First-principles data

Formula; Symmetry; System; Method; Result
ThCr2Si2-type SrCo2Si2; I4/mmm; +0.5% biaxial strain in the (001) plane; DFT-PBEsol; lowest ω_opt(Γ) (< 0 if imaginary) 161.9 cm^-1
Sc3Tl2InTe6; C2/m; -; DFT (r2SCAN); lowest ω_opt(Γ) (< 0 if imaginary) 31.43 cm^-1
cesium lithium indium chloride (Cs₂LiInCl₆); P3̄m1, #164; -; PET-OMat-S (machine-learned potential); lowest ω_opt(Γ) (< 0 if imaginary) 27.76 cm^-1
Hg5SSe4; I-4; -; PET-OMat-S (machine-learned potential); lowest ω_opt(Γ) (< 0 if imaginary) 22.61 cm^-1
barium lead tungsten oxide (BaPbW₂O₈); I4̄m2, #119; -; PET-OMAD-S (machine-learned potential); lowest ω_opt(Γ) (< 0 if imaginary) 27.80 cm^-1
Zn5S2Se2Te; R3m; -; DFT-PBEsol; lowest ω_opt(Γ) (< 0 if imaginary) 34.14 cm^-1
ordered Ba₀.₅Sr₀.₅HfO₃; R3, #146; -; DFT (r2SCAN); "lowest ω_opt(Γ) (< 0 if imaginary) 103.5 cm^-1; direction-averaged optical dielectric constant 3.732; direction-averaged n(0) 1.932; birefringence (n_e − n_o) -0.078"
orthorhombic SrCuO₂; -; at 7.5 GPa; DFT-PBEsol; lowest ω_opt(Γ) (< 0 if imaginary) 71.00 cm^-1
LaCu2Zn2B; P4/mmm; -; MACE-MPA-0 (machine-learned potential); lowest ω_opt(Γ) (< 0 if imaginary) -43.80 cm^-1
sodium gallium iodide (Na₂GaI₃); Immm, #71; -; DFT-PBEsol; "lowest ω_opt(Γ) (< 0 if imaginary) 35.99 cm^-1; direction-averaged optical dielectric constant 4.956; direction-averaged n(0) 2.226"
kesterite Cu₂ZnSiS₄; I4̄, #82; -; DFT (r2SCAN); "lowest ω_opt(Γ) (< 0 if imaginary) 80.16 cm^-1; average lattice thermal conductivity at 300 K 6.547 W/m·K; κ_ph(300 K) perpendicular to the c axis 6.406 W/m·K; κ_L along the c axis at 300 K 6.830 W/m·K; average κ_L at 300 K (isotopically pure) 6.597 W/m·K"
Ca₆Ge₂O; Fm3̄m, #225; on the lattice of Ca6Sn2O; hybrid DFT (HSE06); lowest ω_opt(Γ) (< 0 if imaginary) -68.35 cm^-1